First-principles data

r²SCAN+D3(BJ) gives monoclinic NbWV2S5Te3 [Pm] an electronic DOS in a window of about ±0.4 eV centered on the Fermi energy of 0.357 states/eV per atom, a spin polarization ratio near the Fermi energy of -40.44 %, a largest single-site spin moment (m_max) of 1.322 Bohr magnetons and an enthalpy of mixing ΔH_mix from the Pm end members W2V2S5Te3 and Nb2V2S5Te3 of 0.534 meV atom⁻¹.
PBEsol gives a neutral Mg interstitial in Mg4As3 [I-43d] (56-atom cell) an electronic DOS in a window of about ±0.4 eV centered on the Fermi energy of 0.438 states/eV per atom.
r2SCAN gives an iron-for-nickel substitution (site 1 of 5) in tetragonal MoMnNi14 [P4/mmm] (1 in 28) a substitution energy of -0.69 eV.
r²SCAN+D3(BJ)-ATM predicts that a neutral Ga vacancy in MgZrGa2 [P4/mmm] (32-atom cell, from the pure elements) has a formation energy of 1.69 eV.
r2SCAN gives trigonal Co2NiAl3 [P3m1] an electronic DOS in a window of about ±0.2 eV centered on the Fermi energy of 0.681 states/eV per atom, a spin polarization ratio near the Fermi energy of -52.40 % and a largest single-site spin moment (m_max) of 1.695 Bohr magnetons.
mBEEF predicts that a bismuth-for-sulfur substitution in luzonite (Cu3AsS4) (1 in 16) (remark: doubtful: it includes the strain energy of another functional's geometry) has a substitution energy of 1.60 eV.
r2SCAN predicts that Bi substituting for Te (site 2 of 2) in CaIn2Te4 [Cccm] (1 in 16) has a cell length a of 7.253 angstrom, a b lattice parameter of 11.61 angstrom, a c lattice constant of 11.62 angstrom, an average distance from the impurity site to the 2 nearest atoms of 2.891 angstrom and a volumetric strain based on volume per atom of 0.209 %.
SCAN+rVV10 gives the (0 1 0) orthorhombic Pb3TeO4I2 surface [Amm2] (11.4 Å film) a theoretical lowest direct bandgap of 2.294 eV.
PBEsol predicts that the (0001) surface of Ca3Sn [P63/mmc] (11.1 Å film) has a WF of 3.08 eV.
optPBE-vdW gives Ta6Fe7 [R-3m] (remark: doubtful: it includes the strain energy of another functional's geometry) a ΔH_f of -0.20 eV/atom.
r2SCAN gives orthorhombic W3FeB3 [Cmcm] an electronic DOS in a window of about ±0.4 eV centered on the Fermi energy of 0.494 states/eV per atom.
rVV10 gives a sheet of Zr2TiSnTe8 [P2/m] (1 layer) a cleaving energy of 0.43 J/m^2.
B3LYP predicts that monoclinic In2GaPAs2 [Pm] has a theoretical band gap E_g of 1.05 eV.
r²SCAN+D3(BJ) predicts that K2H2SSe [P-1] has a theoretical band gap E_g of 3.54 eV.
HSE06 gives rhombohedral FeRu2B3 [R32] a theoretical band gap E_g of 0.00 eV.
r2SCAN gives Pt substituting for Ni in PdNiZn5 [P4/mmm] (1 in 4) an electronic DOS in a window of about ±0.4 eV centered on the Fermi energy of 0.305 states/eV per atom.